Computed values

- HfBaAs2O8 (P-3, no. 147): DFT (PBEsol) ε∞ (isotropic average) 3.407, direction-averaged n(0) 1.846
- Zn6Se5Te (Cm), neutral Se vacancy (site 1 of 5), 36-atom cell, from the pure elements: hybrid DFT (HSE06) (remark: doubtful: it includes the strain energy of another functional's geometry) defect formation enthalpy ΔHf 3.67 eV
- TiAlN (I-4m2), neutral Al vacancy, 30-atom cell, from the pure elements: DFT (PBEsol) defect formation enthalpy ΔHf 1.21 eV
- Ti2InN (P63/mmc), (10-10) surface, 10.6 Å film: HISS work function Φ 3.65 eV
- CoPt6Ni5 (Cmmm): DFT (PBEsol) (remark: without LO-TO splitting) highest Γ-point phonon frequency 250 cm⁻¹
- NbNi (P4/mmm): PET-OMat-S (machine-learned potential) compression modulus 178 GPa
- HfIn2O5 (Cmcm, no. 63), (001) surface plane, 16.1 Å thick film: MVS calculated Eg^dir 3.143 eV
- ZnAg2ScF7 (Imm2, no. 44), Cu_{Zn} center, substitution level 1/4: TPSSh calculated largest energy gap near the Fermi level 2.618 eV, calculated energy separation between the highest filled and lowest empty states 2.618 eV, net spin magnetization integrated over the cell 1 μB, maximum atom-resolved spin moment 0.795 μB
- Cu3Ru4O12 (Im-3, no. 204): r²SCAN+rVV10 near-Fermi-level density of states (DOS, window half-width ≈ 0.4 eV) 0.653 states/eV per atom
- AlCoMn2 (F-43m, no. 216), Au_{Al} center, 25% Au substitution: DFT (r2SCAN) (remark: doubtful: the run may have ended in a false, metastable or unconverged electronic or spin state) net spin magnetization integrated over the cell 32.05 μB, maximum atom-resolved spin moment 3.618 μB
- CePdAl3 (I4mm): PET-OMat-S (machine-learned potential) (remark: without LO-TO splitting) highest Γ-point phonon frequency 342 cm⁻¹
- Fe2O3 (R-3c), Ni substituting for Fe, 1 in 16: DFT (r2SCAN) near-Fermi-level density of states (DOS, window half-width ≈ 0.4 eV) 0.302 states/eV per atom, spin polarization near the Fermi level -45.26 %, net spin magnetization integrated over the cell 61.98 μB, maximum atom-resolved spin moment 4.072 μB
- CuAgScY (P4mm, no. 99), Pd_{Cu} center, substitution level 1/8: DFT (LDA) near-Fermi-level density of states (DOS, window half-width ≈ 0.4 eV) 0.846 states/eV per atom
- FeMnB2 (Amm2, no. 38), (010) surface plane, 5.8 Å thick film: DFT (PBEsol) surface formation energy 3.72 J m-2
- Ruddlesden-Popper SnBa2O4 (I4/mmm, no. 139), As_{O} center (next to 1 Sn), substitution level 1/20: DFT (r2SCAN) net spin magnetization integrated over the cell 1 μB, maximum atom-resolved spin moment 0.442 μB
- Ga2NiRh4Mn (P4/mmm, no. 123), Co_{Ni} center, substitution level 1/4: r²SCAN+rVV10 energy of substitution 0.08 eV
- TaW3Mo8 (Immm), (001) surface, 9.4 Å film: DFT (r2SCAN) work function Φ 3.96 eV
- CaZnIn (P31m): hybrid DFT (HSE06) near-Fermi-level density of states (DOS, window half-width ≈ 0.4 eV) 0.464 states/eV per atom
- β-Cr2N (P-31m), In substituting for Cr, 1 in 18: hybrid DFT (HSE06) near-Fermi-level density of states (DOS, window half-width ≈ 0.4 eV) 0.617 states/eV per atom
- CdPb4Te5 (C2/m, no. 12): hybrid DFT (HSE06) lattice parameter a 7.878 Å, b lattice parameter 4.548 Å, cell parameter along the c axis 18.71 Å, density ρ 7.901 g/cm³, mean distance to the closest neighbouring atom 3.195 Å, ∠(a, c) of the conventional cell 98.07 deg
- Ge3As2P (C2/m, no. 12): HSE06+D3 average nearest-neighbor distance around P (CN = 3) 2.349 Å
- RuYO3 (Pnma, no. 62), (001) surface plane, 7.7 Å thick film: hybrid DFT (HSE06) magnetic moment 0.47 μ_B/atom
- ZnHg4S5 (I-4m2, no. 119), (100) surface plane, 6.1 Å thick film: DFT (LDA) (remark: doubtful: it includes the strain energy of another functional's geometry) surface formation energy 0.51 J m-2
- pyrochlore-type In2Si2O7, Hg_{In} center, substitution level 1/8: optPBE-vdW (remark: doubtful: it includes the strain energy of another functional's geometry) energy of substitution 4.63 eV
- Cu4Ni3Hf2 (C2/m, no. 12): SevenNet-l3i5 (machine-learned potential) compression modulus 170 GPa
- TaMnIr2 (P4/mmm), Hf substituting for Ta, 1 in 8: DFT (r2SCAN) (remark: doubtful: it includes the strain energy of another functional's geometry) energy of substitution -0.78 eV
- ThNI (P4/nmm, no. 129), two-dimensional (2D) nanosheet, thickness of 3 layers: r²SCAN+D3(BJ) energy of cleavage 0.29 J m-2
- GaAl2NP2 (Imm2): AFQMC atomisation energy per atom 4.384 eV atom⁻¹
- InPd2Tm (Fm-3m, no. 225): OFR2 near-Fermi-level density of states (DOS, window half-width ≈ 0.4 eV) 1.496 states/eV per atom, spin polarization near the Fermi level -67.18 %, maximum atom-resolved spin moment 1.513 μB
- Ga2AsBi (I-42d, no. 122), (110) surface plane, 19.1 Å thick film: HSE12s+SOC EA 3.97 eV
- NbW2TiO8 (Cmm2, no. 35), (100) surface plane, 10.1 Å thick film: DFT (r2SCAN) calculated bandgap energy 0.00 eV
- SnPb2S3, (100)-oriented film, ~8 Å slab cut parallel to the {110} planes of the cubic parent structure: rVV10 ionization potential (IP) 4.67 eV